DFT results

At the CCSD(T)//PBE0-D3(BJ) level, the gas-phase reaction AlCl2(OtBu) → AlCl2(OH) + Me2C=CH2 (remark: not checked against measurements) shows an activation enthalpy at 298 K (one step) of 242.2 kJ/mol.
According to ωB97M(2)//PBE0-D3(BJ), the gas-phase reaction IrF6 + NH3 → IrF5(NH2) + HF (remark: not checked against measurements; the barrier from the reactants' complex may be much higher) has an activation enthalpy at 298 K (one step, from separated reactants) of 91.1 kJ/mol.
At the CCSD(T)//PBE0-D3(BJ) level, the gas-phase reaction ScH3 + H2O → ScH2(OH) + H2 (remark: not checked against measurements; the reactants first form a complex; the barrier from the reactants' complex may be much higher) shows an activation enthalpy at 298 K (one step, from separated reactants) of -109.9 kJ/mol.
At the r2SCAN+rVV10//PBE0-D3(BJ) level, the gas-phase reaction CH3CH(CH3)NHCCH → CH3CHCH2 + CHCNH2 (remark: the same calculation in ωB97M-V missed its lab check on main-group barriers) shows an activation enthalpy at 298 K (one step) of 248.0 kJ/mol.
According to PW6B95-D3(BJ)//ωB97X-D3(BJ), the gas-phase abstraction Ru(C2H5)Cp(CO)2 + NH2 → Ru(CH3CH)Cp(CO)2 + NH3 (remark: the same calculation in ωB97M-V missed its lab check on activation energies) has an activation enthalpy at 298 K (from separated reactants, doublet path) of -0.5 kJ/mol.
At the r2SCAN-D4//PBE0-D3(BJ) level, the gas-phase reaction Sb(NMe2)3 + H2O → Sb(NMe2)2(OH) + HNMe2 (remark: not checked against measurements; the barrier from the reactants' complex may be much higher) shows an activation enthalpy at 298 K (one step, from separated reactants) of 5.4 kJ/mol.
At the r2SCAN-D4//PBE0-D3(BJ) level, the gas-phase reaction MoO(OtBu)4 → MoO(OH)(OtBu)3 + Me2C=CH2 (remark: not checked against measurements) shows an activation enthalpy at 298 K (one step) of 165.1 kJ/mol.
At the r2SCAN-D4//ωB97X-D3(BJ) level, the gas-phase reaction HfCpCl3 + Si(OH)(NH2)3 → Hf(OSi(NH2)3)CpCl2 + HCl (second reactant: a molecular model of a silanol on nitride; surface modeled: silicon nitride) (remark: not checked against measurements; the saddle lies below the separated products; another of the model's groups binds in the highest saddle, which may lie too low) shows an activation enthalpy at 298 K (from separated reactants, singlet path) of -34.8 kJ/mol.
According to r2SCAN-D4//PBE0-D3(BJ), the gas-phase reaction SiH3(NSi2H6) + NH3 → SiH2(NH2)(NSi2H6) + H2 (NSi2H6: disilylamido) (remark: not checked against measurements; the barrier from the reactants' complex may be much higher) has an activation enthalpy at 298 K (one step, from separated reactants) of 124.9 kJ/mol.
According to ωB97M(2)//PBE0-D3(BJ), the gas-phase reaction AlH2(NH2) → AlH + NH3 (remark: not checked against measurements; the program warned about an electronic state) has an activation enthalpy at 298 K (one step) of 306.4 kJ/mol.
At the ωB97M-V//PBE0-D3(BJ) level, the gas-phase reaction Al(OiPr)3 + H2O → Al(OH)(OiPr)2 + iPrOH (remark: not checked against measurements; the saddle lies below the separated products; the reactants first form a complex; the barrier from the reactants' complex may be much higher) shows an activation enthalpy at 298 K (one step, from separated reactants) of -60.4 kJ/mol, a Gibbs energy of activation at 298 K and 1 bar (one step, from separated reactants) of -16 kJ/mol, a Gibbs energy of activation at 500 K and 1 bar (one step, from separated reactants) of 15 kJ/mol and a Gibbs energy of activation at 700 K and 1 bar (one step, from separated reactants) of 45 kJ/mol.
According to ωB97M(2)//PBE0-D3(BJ), the gas-phase reaction Al(CH3)F2 → AlF + CH3F (remark: the same calculation in ωB97M-V missed its lab check on main-group barriers; the program warned about an electronic state) has an activation enthalpy at 298 K (one step) of 435.3 kJ/mol.
According to ωB97M-V//ωB97X-D3(BJ), the gas-phase silylation WH2Cp2 + SiH4 → WH(SiH3)Cp2 + H2 (remark: not checked against measurements) has an activation enthalpy at 298 K (from separated reactants, singlet path) of 209.4 kJ/mol.
According to PBE0-D3(BJ), the gas-phase reaction Nb(NtBu)H(NEt2)2 → Nb(NtBu)(NEt2) + HNEt2 (remark: not checked against measurements; the saddle lies below the separated products; the products need a change of spin) has an activation enthalpy at 298 K (one step) of 213.3 kJ/mol and an activation entropy at 298 K and 1 bar (one step) of 3 J/(mol K).
According to PBE0-D3(BJ), the gas-phase reaction Y(NMe2)3 + NH3 → Y(NH2)(NMe2)2 + HNMe2 (remark: not checked against measurements; the saddle lies below the separated products; the reactants first form a complex; the barrier from the reactants' complex may be much higher) has an activation enthalpy at 298 K (one step, from separated reactants) of -63.9 kJ/mol and an activation entropy at 298 K and 1 bar (one step, from separated reactants) of -150 J/(mol K).
According to ωB97M(2)//PBE0-D3(BJ), the gas-phase reaction B(OtBu)3 + H2O → B(OH)(OtBu)2 + tBuOH (remark: not checked against measurements; the barrier from the reactants' complex may be much higher) has an activation enthalpy at 298 K (one step, from separated reactants) of 97.6 kJ/mol.